First-principles data

PuOI (P4/nmm, #129), free-standing 2D crystal, 1 layer by rev-vdW-DF2+SOC (remark: doubtful) => near-Fermi-level density of states (DOS, window half-width ≈ 0.2 eV) 1.690 states/eV per atom
LiAgCuTaTe4 (P222) by HSE06 => V/N 32 A^3/atom
TaNbW6 (Cmmm), neutral Nb vacancy, 32-atom cell by HSE06 => near-Fermi-level density of states (DOS, window half-width ≈ 0.4 eV) 0.412 states/eV per atom
(110) MgTiAu₄ surface (P4/mmm, #123), 9.6 Å film by HSE12s => theoretical band-gap energy 0.0 eV
Si3GeC4 (Cm) by GFN1-xTB (tight binding) (remark: doubtful: it includes the strain energy of another functional's geometry) => E_mix (ref. SiC and GeC, both P63mc) -63.43 meV/atom
(11-20) ZrAuGa surface (P6₃mc, #186), 8.7 Å film by HSE03 (remark: doubtful: it includes the strain energy of another functional's geometry) => specific surface energy 1.9 J/m^2
(110) In₅S₇ surface (C2/m, #12), 10.8 Å film by MS-B86bl (remark: doubtful: it includes the strain energy of another functional's geometry) => specific surface energy 0.2 J/m^2
BaPd2Sb2 (P4/nmm) by r2SCAN => a-axis lattice constant 4.772 Å, cell length c 10.78 Å